Calculated properties

Task: estimate the r2SCAN+D3(BJ)-ATM result for tetragonal rubidium aluminate (RbAlO2) [I-42d].
Answer: hole mass (harmonic mean over directions) 1.822 m_e

Q: What does r²SCAN give for monoclinic Ag1 Cl3 Mg1 [P2_1/m] (remark: doubtful)?
A: The hole mass (harmonic mean over directions) is 2.093 m_e.

Task: estimate the r2SCAN+D3(BJ) result for AsSe2 [C2/m].
Answer: hole mass (harmonic mean over directions) 0.264 m_e

Q: What does HISS give for a sheet of MnS2O6F2 [P-3] (2 layers)?
A: The hole mass (harmonic mean over directions) is 2.597 m_e and the largest spin moment on one atom is 4.498 μB.

Task: estimate the r2SCAN+rVV10 result for trigonal Be1 Cl6 Sb1 Tl1 [P3].
Answer: hole mass (harmonic mean over directions) 6.124 m_e

Task: estimate the TM result for TaGaOCl4 [C2].
Answer: hole mass (harmonic mean over directions) 0.797 m_e

Q: What does r²SCAN give for InFeTa2O8 [Cm] (remark: doubtful)?
A: The hole mass (harmonic mean over directions) is 3.334 m_e.

Q: What does r2SCAN+D3(BJ) give for Zn2SiO4 [R-3]?
A: The hole mass (harmonic mean over directions) is 2.846 m_e.

Task: estimate the HSE12 result for rhombohedral Cl1 O3 Tl1 [R3m].
Answer: hole mass (harmonic mean over directions) 1.258 m_e

Q: What does r2SCAN+rVV10 give for orthorhombic Ba2 Ca1 O12 Pb1 Ti4 [Fmm2]?
A: The hole mass (harmonic mean over directions) is 2.439 m_e.

Q: What does mBEEF give for tetragonal As1 O8 V1 Y2 [I-4m2]?
A: The hole mass (harmonic mean over directions) is 4.130 m_e.

Q: What does r²SCAN give for Mg2Cd3S3Se2 [R3m]?
A: The hole mass (harmonic mean over directions) is 0.439 m_e.

Q: What does HSE give for Pb3ZnSTeSe2 [Amm2] (remark: doubtful: it relaxed to a cell whose proportions differ from the given one's by over 8%)?
A: The hole mass (harmonic mean over directions) is 0.286 m_e and the energy of mixing from Pb3ZnSTe3 and Pb3ZnSSe3 in the Amm2 structure is 29.01 meV/atom.

Q: What does r²SCAN give for monoclinic Cu4 S1 Se5 Si2 [Cm]?
A: The hole mass (harmonic mean over directions) is 0.671 m_e and the energy of mixing from Cu2SiS3 and Cu2SiSe3 in the Cmc21 structure is 9.365 meV/atom.

Task: estimate the r²SCAN result for monoclinic Al3 As2 Ga1 P1 Sb1 [Pm] (remark: doubtful).
Answer: hole mass (harmonic mean over directions) 0.349 m_e

Task: estimate the HLE16 result for orthorhombic potassium tin tribromide (KSnBr3) [Cmcm].
Answer: hole mass (harmonic mean over directions) 0.820 m_e